DFT results

melt-quenched amorphous InGaZnO$_4$ (quench rate 3 K/ps), O atom (neighbours Ga at 1.84 Å (which has 4 O), Ga at 1.85 Å (4 O), In at 2.15 Å (6 O)), pristine, quenched model 2, 1 eV broadening, energies calibrated against the measured ZnO peak; r2SCAN with a full core hole (remark: such values missed their lab check; a learned potential made the glass); oxygen K-edge photoabsorption onset (defined by σ reaching 0.25 Mb) 532.48 eV; O K-edge XAS centroid (528–548 eV) 538.88 eV; energy of the 1st of 3 peaks in the oxygen K-edge X-ray absorption spectrum 533.8 eV; O K-edge photoabsorption peak location (no. 2 of 3) 536.3 eV; O K-edge absorption peak energy (3rd of 3 peaks) 539.0 eV